r²SCAN predicts that an isolated sheet of vanadium tribromide has a largest single-site spin moment (m_max) of 2.019 μB.
r²SCAN predicts that MnTi2Ca2O8 (C2/m) has a largest single-site spin moment (m_max) of 2.503 μB.
GGA-PBEsol gives a neutral Hf monovacancy (site 1 of 2) in TiZrHf2O8 (Pm) (24-site supercell) a largest single-site spin moment (m_max) of 0.701 μB.
LDA predicts that a sheet of GeCrTe3 (R-3) (1 layer) has a largest single-site spin moment (m_max) of 3.469 μB.
WC gives MnHfO3 (R3c) a largest single-site spin moment (m_max) of 4.261 μB.
GGA-PBE predicts that GeNi2O4 (Fd-3m) has a largest single-site spin moment (m_max) of 1.564 μB. In experiments on it, the ordered moment is 2.2 μB (spinel, for Ni, neutron diffraction).
HSE06 predicts that CoFeO4 (P2/m) has a largest single-site spin moment (m_max) of 2.893 μB.
rev-vdW-DF2 predicts that titanium(III) bromide (R-3) has a largest single-site spin moment (m_max) of 0.855 μB.
GGA-PBE predicts that a sheet of Fe2AsPTe6 has a largest single-site spin moment (m_max) of 0.074 μB.
PW91 predicts that a neutral Ga-on-Te antisite in a sheet of GaTe (36-atom cell) has a largest single-site spin moment (m_max) of 0.246 μB.
r2SCAN+D3(BJ) gives stranskiite (Zn2CuAs2O8) a largest single-site spin moment (m_max) of 0.688 μB.
GGA-PBE gives CoMgO2 (Pmn21) (remark: not the ground state) a largest single-site spin moment (m_max) of 2.358 μB.
r2SCAN+rVV10 predicts that an isolated sheet of nickel thiophosphate (C2/m) (2-layer-thick film) (remark: not the ground state) has a largest single-site spin moment (m_max) of 1.408 μB.
LDA predicts that a neutral Se-on-W antisite in ordered W0.5Mo0.5Se2 (P-3m1) (36-site supercell) has a largest single-site spin moment (m_max) of 0.004 μB.
revPBE predicts that an isolated sheet of CrI2Cl has a largest single-site spin moment (m_max) of 3.342 μB.
GGA-PBE predicts that Cu3Co (Pm-3m) has a largest single-site spin moment (m_max) of 1.421 μB and an enthalpy of mixing ΔH_mix with respect to pure Fm-3m cobalt and Fm-3m copper of 181.3 meV per atom.